Simulation summary

Formula; Symmetry; Functional; Remark; Result
HgAs2; P-3m1; DFT (PBEsol); -; "elastic constant C44 19.80 GPa; Poisson's ratio (Hill average) 0.312; longitudinal speed of sound in a polycrystal 2.720 km/s; transverse speed of sound in a polycrystal 1.423 km/s; elastic Debye temperature 168.2 K"
Nb3Ni2; #139; MACE-MPA-0 (machine-learned potential); -; "elastic constant C44 69.63 GPa; Poisson's ratio (Hill average) 0.331"
Sr2Zn3InGe4; #115; PET-OMat-S (machine-learned potential); -; "elastic constant C44 28.53 GPa; Poisson's ratio (Hill average) 0.325"
SrCaZn2Sn2; P3m1; PET-OMAD-S (machine-learned potential); -; "elastic constant C44 43.44 GPa; Poisson's ratio (Hill average) 0.212; longitudinal speed of sound in a polycrystal 3.957 km/s; transverse speed of sound in a polycrystal 2.393 km/s; elastic Debye temperature 272.2 K"
SrVAlS4; #125; hybrid DFT (HSE06); -; "elastic constant C44 13.76 GPa; largest spin moment on one atom 1.817 μB; Poisson's ratio (Hill average) 0.280; longitudinal speed of sound in a polycrystal 4.578 km/s; transverse speed of sound in a polycrystal 2.532 km/s; elastic Debye temperature 290.2 K"
Pb2Sn2SeTe3; #166; DFT (PBEsol); -; "elastic constant C44 48.08 GPa; Poisson's ratio (Hill average) 0.244; longitudinal speed of sound in a polycrystal 3.402 km/s; transverse speed of sound in a polycrystal 1.979 km/s; elastic Debye temperature 208.2 K"
AlSiO3; P-31m; hybrid DFT (HSE06); -; "elastic constant C44 65.06 GPa; Poisson's ratio (Hill average) 0.256; longitudinal speed of sound in a polycrystal 9.659 km/s; transverse speed of sound in a polycrystal 5.529 km/s; elastic Debye temperature 829.3 K"
Ca5Au4In; P4/mmm; PET-OMAD-S (machine-learned potential); -; "elastic constant C44 30.60 GPa; Poisson's ratio (Hill average) 0.292; longitudinal speed of sound in a polycrystal 3.244 km/s; transverse speed of sound in a polycrystal 1.757 km/s; elastic Debye temperature 203.4 K"
MoNi8; #139; MACE-MPA-0 (machine-learned potential); -; "elastic constant C44 126.5 GPa; Poisson's ratio (Hill average) 0.306; longitudinal speed of sound in a polycrystal 6.049 km/s; transverse speed of sound in a polycrystal 3.198 km/s; elastic Debye temperature 473.2 K"
YRhZn; #189; MACE-MPA-0 (machine-learned potential); -; "elastic constant C44 45.68 GPa; Poisson's ratio (Hill average) 0.328; longitudinal speed of sound in a polycrystal 4.110 km/s; transverse speed of sound in a polycrystal 2.080 km/s; elastic Debye temperature 259.2 K"
AgInSn; #216; DFT (PBEsol); -; "elastic constant C44 14.66 GPa; Poisson's ratio (Hill average) 0.400; longitudinal speed of sound in a polycrystal 3.246 km/s; transverse speed of sound in a polycrystal 1.327 km/s; elastic Debye temperature 154.9 K"
SrIrCuZn; #160; PET-MAD-S 1.6 (machine-learned potential); -; "elastic constant C44 14.23 GPa; Poisson's ratio (Hill average) 0.310; longitudinal speed of sound in a polycrystal 3.740 km/s; transverse speed of sound in a polycrystal 1.962 km/s; elastic Debye temperature 236.2 K"
YPdSn; #189; PET-OMAD-S (machine-learned potential); -; "elastic constant C44 55.74 GPa; Poisson's ratio (Hill average) 0.325"
Rb4BeP2; R-3m; PET-MAD-S 1.6 (machine-learned potential); -; "elastic constant C44 4.56 GPa; Poisson's ratio (Hill average) 0.323; longitudinal speed of sound in a polycrystal 3.124 km/s; transverse speed of sound in a polycrystal 1.597 km/s; elastic Debye temperature 161.6 K"
Ti8PbSi3N4; R-3m; MACE-MPA-0 (machine-learned potential); -; "elastic constant C44 64.13 GPa; highest zone-centre vibration of the computed cell 562.5 cm⁻¹; Poisson's ratio (Hill average) 0.302; longitudinal speed of sound in a polycrystal 6.893 km/s; transverse speed of sound in a polycrystal 3.674 km/s; elastic Debye temperature 516.3 K"
NbW4CN4; P3m1; MACE-MPA-0 (machine-learned potential); -; "elastic constant C44 118.7 GPa; Poisson's ratio (Hill average) 0.333"
CuZn8; I4/mmm; PET-MAD-S 1.6 (machine-learned potential); -; "elastic constant C44 11.56 GPa; Poisson's ratio (Hill average) 0.428; longitudinal speed of sound in a polycrystal 3.566 km/s; transverse speed of sound in a polycrystal 1.267 km/s; elastic Debye temperature 178.7 K"
Ni2AgAl3; #156; EAM (force field); doubtful: it relaxed to a cell whose proportions differ from the given one's by over 8%; "elastic constant C44 33.67 GPa; Poisson's ratio (Hill average) 0.339; longitudinal speed of sound in a polycrystal 5.219 km/s; transverse speed of sound in a polycrystal 2.575 km/s; elastic Debye temperature 348.8 K"
CoAuSn6; R-3; PET-OMat-S (machine-learned potential); -; "elastic constant C44 23.01 GPa; Poisson's ratio (Hill average) 0.372; longitudinal speed of sound in a polycrystal 3.089 km/s; transverse speed of sound in a polycrystal 1.396 km/s; elastic Debye temperature 160.7 K"
Mn2NiAl3; #123; SevenNet-0 (machine-learned potential); -; "elastic constant C44 97.38 GPa; Poisson's ratio (Hill average) 0.345; longitudinal speed of sound in a polycrystal 6.248 km/s; transverse speed of sound in a polycrystal 3.041 km/s; elastic Debye temperature 434.3 K"
MgRuNiGa; #216; DFT (PBEsol); -; "elastic constant C44 99.10 GPa; Poisson's ratio (Hill average) 0.288; longitudinal speed of sound in a polycrystal 5.759 km/s; transverse speed of sound in a polycrystal 3.141 km/s; elastic Debye temperature 442.0 K"
Ti2NbCo; P4/mmm; PET-OMat-S (machine-learned potential); -; "elastic constant C44 54.59 GPa; Poisson's ratio (Hill average) 0.376; longitudinal speed of sound in a polycrystal 5.482 km/s; transverse speed of sound in a polycrystal 2.446 km/s; elastic Debye temperature 330.3 K"
Pt4Ag; #87; EAM (force field); -; "elastic constant C44 82.56 GPa; Poisson's ratio (Hill average) 0.388; longitudinal speed of sound in a polycrystal 4.243 km/s; transverse speed of sound in a polycrystal 1.814 km/s; elastic Debye temperature 247.2 K"
Rb2MnI6; Fm-3m; DFT (r2SCAN); -; "elastic constant C44 7.56 GPa; largest spin moment on one atom 3.696 μB"